DFT results

According to HSE06, the Nb3AgO8(101) surface in Ibam, orthorhombic (terminated by half a layer of O over 2 O, from the bulk band edges) has an ionization energy of 7.85 eV. At the DD-RSH-CAM level, a Li dopant on a Ca site (Li_Ca) in double perovskite calcium magnesium tungstate shows a donor level (1+/0) above Ev of 1.86 eV, a donor ionization energy (1+/0) of 4.29 eV, an acceptor ionization energy (0/1−) of 2.20 eV and an acceptor level (0/1−) below Ec of 3.95 eV. According to r2SCAN on a learned potential's paths, O vacancy diffusion in cubic double perovskite UZnBa2O6 (ion charge: -2, path: the easiest) has an activation energy for migration of 0.70 eV. At the r2SCAN level, a dilute O dopant on a C site (O_C) in V3CP in Cmcm, orthorhombic shows a ΔH_sol at saturation of 0.80 eV and a ΔV of -0.4 Å³ per solute atom. According to r2SCAN with HSE06 band edges, interstitial F (F_i) in Bi4KF13 in I-4, tetragonal (in the growth that favours it most) has a formation energy for EF in the middle of the band gap of -0.50 eV. According to r2SCAN with HSE06 band edges, an In dopant on a Zn site (In_Zn) in Al10ZnO16 in R3m, rhombohedral has a 300 K emission peak width (FWHM) for capture of a VBM hole by the 0 charge state of 0.76 eV. At the r2SCAN level, the Hf2MgO5(001) surface in Cmcm, orthorhombic (terminated by half a layer of MgO over O) shows an outward displacement of the outermost Mg atoms relative to the slab centre of -0.23 angstrom and an outward displacement of the outermost O atoms relative to the slab centre of -0.13 angstrom. According to HSE06, a Cr dopant on a Sn site (Cr_Sn) in SnTiO4 in I41md, tetragonal has a double donor level (2+/1+) above Ev of 0.35 eV, a double donor level (2+/1+) below Ec of 3.08 eV, a donor level (1+/0) above Ev of 0.67 eV, a donor ionization energy (1+/0) of 2.76 eV, an acceptor ionization energy (0/1−) of 1.23 eV and an acceptor level (0/1−) below Ec of 2.20 eV. At the HSE06 level, Si on Hf's site in HfSiO4 in I41/amd shows a μ_spin(q = +1) of 1 μB, a μ_spin(q = 0) of 0 μB, a μ_spin(q = -1) of 1 μB and a μ_spin(q = -2) of 0 μB. According to r2SCAN, the RhLa(110) surface in Cmcm, orthorhombic (terminated by La over Rh) has an outward displacement of the outermost La atoms relative to the slab centre of -0.15 angstrom. At the r2SCAN level, a random mixed crystal of Cu2Si0.5Ge0.5Se3 in Cc, monoclinic shows an E_f of -0.32 eV per atom. According to r2SCAN, the GaTaCo2(100) surface in Fm-3m, cubic (terminated by half a layer of Co over TaGa) has a work function φ of 4.16 eV. At the r2SCAN level, the Al2AuSr(100) surface in Cmcm, orthorhombic (terminated by Al2AuSr over Al2AuSr) shows a surface formation energy of 1.16 J m⁻². At the r2SCAN level, the chromium dioxide(100) surface in Pnma, orthorhombic (terminated by O over Cr) shows a surface formation energy of 0.95 J m⁻². At the HSE06 level, Ga on N's site in Ga7BN8 in Cm (site 4b at 0.08 0.28 0.53) (remark: further charges may be stable) shows a 300 K emission peak width (FWHM) for capture of a VBM hole by the +1 charge state of 0.56 eV. According to r2SCAN, the Pd21Ge8(100) surface in I41/a, tetragonal (terminated by Ge over Pd) has a work function φ of 4.75 eV.